Simulation summary

Compound & Symmetry & Theory & Magnetization [T] & Spin polarization ratio at the Fermi level [%] \\
\hline
Hf3Zr3CrBi2 & P-62m & r²SCAN & 0.15 & 21 \\